First-principles data

Calculations on Y4Mg3Ir2 (P2/m) with DFT (r2SCAN) yield a real part of the dielectric constant at a wavelength of 633 nm of -4.3 and an imaginary part of the relative permittivity at 633 nm of 17.
Calculations on MgNiSi (I4/mmm) with DFT (r2SCAN) yield a real part of the dielectric constant at a wavelength of 633 nm of -3.0 and an imaginary part of the relative permittivity at 633 nm of 10.
With DFT (r2SCAN), we obtain for Y₂FeAlC (P4/mmm) a real part of the dielectric constant at a wavelength of 633 nm of 7.3 and an imaginary part of the relative permittivity at 633 nm of 22.
With DFT (r2SCAN), we obtain for TaCuGa (I4/mmm) a real part of the dielectric constant at a wavelength of 633 nm of 5.7 and an imaginary part of the relative permittivity at 633 nm of 18.
Calculations on LiBi (P4/mmm) with DFT (r2SCAN) yield a real part of the dielectric constant at a wavelength of 633 nm of -16 and an imaginary part of the relative permittivity at 633 nm of 1.6.
With DFT (r2SCAN), we obtain for Sc₂AgSn₃ (C2/c) a real part of the dielectric constant at a wavelength of 633 nm of -3.0 and an imaginary part of the relative permittivity at 633 nm of 27.
Calculations on Ta6MoOs (I4/mmm) with DFT (r2SCAN) yield a real part of the dielectric constant at a wavelength of 633 nm of -1.4 and an imaginary part of the relative permittivity at 633 nm of 21.
Calculations on Pd₅Bi₄ (I4/m) with DFT (r2SCAN) yield a real part of the dielectric constant at a wavelength of 633 nm of -7.9 and an imaginary part of the relative permittivity at 633 nm of 18.